DFT results

At the r²SCAN level, heavily zinc-doped 3C-SiC (F-43m) with 1.56% silicon-site substitution (7.6×10²⁰ cm⁻³) (neutral dopants on a regular lattice, r2SCAN cell of the dopant-free crystal, SOC off) (remark: not checked against measurements; the valence band edge is ill-defined) shows a theoretical mean energy of the lowest minority-spin impurity band in the gap (above the valence band edge) of 0.14 eV, a theoretical bottom of the lowest minority-spin impurity band in the gap (above the valence band edge) of -0.05 eV, a theoretical top of the lowest minority-spin impurity band in the gap (above the valence band edge) of 0.58 eV, a filling of the lowest minority-spin impurity band in the gap of 92 %, a share on Zn of the lowest minority-spin impurity band in the gap of 18 % and a share on Zn's neighbors of the lowest minority-spin impurity band in the gap of 40 %.